Simulation summary

Ba2Ag3Au4In (space group P-4m2)
functional: DFT-r2SCAN
CIELAB lightness L*: 84
a* value: 1
colour coordinate b*: 2
C*: 2

Ca3GaAlGe2 (space group Imm2)
functional: DFT-r2SCAN
CIELAB lightness L*: 72
a* value: 0.00
colour coordinate b*: -2
C*: 2

La2CuZn3 (space group Pmm2)
functional: DFT-r2SCAN
CIELAB lightness L*: 84
a* value: -4
colour coordinate b*: 8
C*: 8

YMg2Sn (space group P4/mmm)
functional: DFT-r2SCAN
CIELAB lightness L*: 79
a* value: -3
colour coordinate b*: -3
C*: 4

CaZn2Al6 (space group P4/mmm)
functional: DFT-r2SCAN
CIELAB lightness L*: 90
a* value: 1
colour coordinate b*: -1
C*: 1

Mo2Ni9Zn (space group P4/mmm)
functional: DFT-r2SCAN
CIELAB lightness L*: 85
a* value: 0.00
colour coordinate b*: 1
C*: 1

CrMnFe2N (space group P4/mmm)
functional: DFT-r2SCAN
CIELAB lightness L*: 76
a* value: -1
colour coordinate b*: 0.00
C*: 1

Ti4Rh15Sn (space group P4/mmm)
functional: DFT-r2SCAN
CIELAB lightness L*: 84
a* value: 2
colour coordinate b*: -3
C*: 4